## Janus PtSSe, isolated sheet, thickness of 3 layers
DFT-LDA results
remark: doubtful
electron work function: 5.8 eV

## rhombohedral Cd$_3$Zn$_2$S$_3$Se$_2$ (R3m)
GGA-PBEsol results
effective mass of electrons: 0.10 m_0

## ScIn3N4 (scandium indium nitride) (Pm-3m, cubic), Hg atom occupying a Sc lattice site, 1 in 4
SevenNet-0+D3(BJ) (machine-learned potential) results
substitutional energy: 5.7 eV

## InGaAl2O6 (Cm), Sn substituting for In, 1 in 4
DFT-LDA results
remark: doubtful: it includes the strain energy of another functional's geometry
substitutional energy: 1.5 eV

## Fe2O3 (R-3c), (0001) surface, 4.4 Å film
GGA-PBE results
remark: doubtful
γ$_{surf}$: 0.8 J/m^2
observed: Fe2O3 (R-3c): mean surface energy = 1.35 J/m² (300 K)

## tetragonal FeCo$_2$Ni (P4/mmm), Zn$_\text{Ni}$, 12.5% Zn doping
GGA-PBE results
DOS within ~0.4 eV of E$_F$: 0.940 states/eV per atom
spin polarization ratio near the Fermi energy: -54.29 %
total magnetic moment per cell: 50.86 μ_B
highest spin magnetic moment among all atomic sites: 2.671 μ_B

## ZrSnSe4 (P-3m1)
HSEsol results
calculated largest spacing between adjacent energy levels near the Fermi level: 0.705 eV
calculated E$_{LUMO}$ − E$_{HOMO}$: 0.705 eV

## trigonal BaZnO$_2$ (P3$_1$21), (10$\bar{1}$0) face, 17.0 Å thick layer
DFT-LDA results
electron affinity χ: 2.6 eV

## hexagonal Ga$_2$SeS (P$\bar{6}$m2), neutral S$_\text{Ga}$ (next to 1 Ga and 3 Se), 32 atoms/cell
r2SCAN+D3(BJ) results
total magnetic moment per cell: 1.001 μ_B
highest spin magnetic moment among all atomic sites: 0.338 μ_B

## Ti3O2 (R-3c), (10-11) surface, 6.3 Å film
r²SCAN results
DOS within ~0.2 eV of E$_F$: 0.678 states/eV per atom

## GaAl4Sb5 (Cm), S substituting for Sb (next to 4 Al), 1 in 15
GGA-PBE results
remark: doubtful: it includes the strain energy of another functional's geometry
substitutional energy: -0.1 eV

## MgSiO$_3$ perovskite, (001) face, 9.5 Å thick layer
DFT-LDA results
γ$_{surf}$: 1.8 J/m^2